Simulation summary

r²SCAN + SOC run on LaBiS3 (P21/m) (remark: The undoped crystal's own electrons and holes change the coefficient by 10 μV/K or more up to 10¹⁸ per cm³ at 900 K, and the second set's often at heavier doping and lower temperature too. Those values hang on the gap, and on giving electrons and holes the same relaxation time. r2SCAN usually makes a gap too narrow. HSE06 gives these bands a gap of 1.32 eV) finished: undoped conductivity over relaxation time (best conducting, 600 K) = 0.00075 ×10¹⁸ per Ω m s, undoped conductivity over relaxation time (best conducting, 900 K) = 0.032 ×10¹⁸ per Ω m s, undoped conductivity over relaxation time (second, 600 K) = 0.00030 ×10¹⁸ per Ω m s, undoped conductivity over relaxation time (second, 900 K) = 0.013 ×10¹⁸ per Ω m s, undoped conductivity over relaxation time (third, 600 K) = 0.00016 ×10¹⁸ per Ω m s, undoped conductivity over relaxation time (third, 900 K) = 0.0066 ×10¹⁸ per Ω m s
r²SCAN+U run on Sc2AlVO6 (R3) finished: highest phonon frequency = 739 cm-1, highest longitudinal phonon frequency at gamma = 739 cm-1, mean phonon frequency = 395 cm-1, Debye temperature of the mean phonon frequency = 758 K, widest phonon gap = 16 cm-1, zero point energy = 73.5 meV/atom
r²SCAN + SOC run on AgSnSbS4 (Imma) (remark: The undoped crystal's own electrons and holes change the coefficient by 10 μV/K or more up to 10²⁰ per cm³ at 300 K, up to 10²⁰ at 600 K and up to 10²¹ at 900 K, and the second set's often at heavier doping and lower temperature too. Those values, of which some even have their sign reversed, hang on the gap, and on giving electrons and holes the same relaxation time. r2SCAN usually makes a gap too narrow. HSE06 gives these bands a gap of 0.43 eV) finished: undoped conductivity over relaxation time (300 K) = 0.83 ×10¹⁸ per Ω m s, undoped conductivity over relaxation time (600 K) = 3.6 ×10¹⁸ per Ω m s, undoped conductivity over relaxation time (900 K) = 7.7 ×10¹⁸ per Ω m s
r²SCAN+rVV10 run on BiSbTe3 (R3m), at 600 K finished: frequency below which heat is carried (50%) = 26 cm-1, frequency below which heat is carried (90%) = 85 cm-1
r²SCAN + SOC run on 2H-MoSe2 (P63/mmc), electron transport (remark: The undoped crystal's own electrons and holes change the coefficient by 10 μV/K or more up to 10¹⁸ per cm³ at 900 K, and the second set's often at heavier doping and lower temperature too. Those values hang on the gap, and on giving electrons and holes the same relaxation time. r2SCAN usually makes a gap too narrow. HSE06 gives these bands a gap of 1.46 eV) finished: Seebeck coefficient at 300 K (doping 1e+18 per cm³) = -628 μV/K, Seebeck coefficient at 300 K (doping 1e+19 per cm³) = -431 μV/K, Seebeck coefficient at 300 K (doping 1e+20 per cm³) = -245 μV/K, Seebeck coefficient at 300 K (doping 1e+21 per cm³) = -100 μV/K
r²SCAN + SOC run on Sr2CaP2 (Cmc21), hole transport finished: highest power factor over relaxation time (300 K) = 6.9 ×10¹⁰ W/(m K² s), highest power factor over relaxation time (600 K) = 15 ×10¹⁰ W/(m K² s), highest power factor over relaxation time (900 K) = 20 ×10¹⁰ W/(m K² s)
r²SCAN run on ZnAu2O4 (I41/amd), at 600 K finished: lattice thermal conductivity (a) = 6.2 W/(m K), lattice thermal conductivity (b) = 6.2 W/(m K), lattice thermal conductivity (c) = 0.93 W/(m K)
r²SCAN+rVV10 run on CuC4N2H4Cl2 (C2/m) finished: vibrational free energy (50 K) = 174 meV/atom, vibrational free energy (100 K) = 172 meV/atom, vibrational free energy (200 K) = 165 meV/atom, vibrational free energy (298 K) = 152 meV/atom, vibrational free energy (600 K) = 91 meV/atom, vibrational free energy (1000 K) = -31 meV/atom
r²SCAN run on MnGaB (Cmmm) finished: rms displacement at 298 K (Mn, a) = 0.061 Å, rms displacement at 298 K (Mn, b) = 0.064 Å, rms displacement at 298 K (Mn, c) = 0.061 Å, rms displacement at 298 K (Ga, a) = 0.093 Å, rms displacement at 298 K (Ga, b) = 0.068 Å, rms displacement at 298 K (Ga, c) = 0.096 Å
r²SCAN + SOC run on SrPdSi (P213) (remark: The undoped crystal's own electrons and holes change the coefficient by 10 μV/K or more up to 10²¹ per cm³ at 300 K, up to 10²¹ at 600 K and up to 10²¹ at 900 K, and the second set's often at heavier doping and lower temperature too. Those values hang on the overlap, and on giving electrons and holes the same relaxation time. HSE06 gives these bands no gap) finished: undoped carriers of each sign (300 K) = 1.2e+21 per cm³, undoped carriers of each sign (600 K) = 1.2e+21 per cm³, undoped carriers of each sign (900 K) = 1.3e+21 per cm³
r²SCAN run on Er2CdGe2 (P4/mbm) finished: plasma energy (a) = 2.9 eV, plasma energy (c) = 3.5 eV
r²SCAN run on NaOCN (R3m) finished: nearest neighbours (C–N) = 1.18 Å, nearest neighbours (C–O) = 1.22 Å, nearest neighbours (Na–N) = 2.43 Å
r²SCAN+U run on spiroffite-type Co2Te3O8 finished: volume = 14.7 Å³/atom
r²SCAN+U run on CoAl2O4 (Fd-3m) finished: mean phonon frequency (Co) = 230 cm-1, mean phonon frequency (Al) = 426 cm-1, mean phonon frequency (O) = 519 cm-1
r²SCAN run on PdSO4 (C2/c), at 300 K finished: frequency below which heat is carried in 100 nm grains (50%) = 71 cm-1, frequency below which heat is carried in 100 nm grains (90%) = 183 cm-1
r²SCAN run on Ca3Al2P4 (C2/c), at 300 K finished: median free path (heat carriers) = 24 nm, median speed (heat carriers) = 3.6 km/s, median lifetime (heat carriers) = 6.1 ps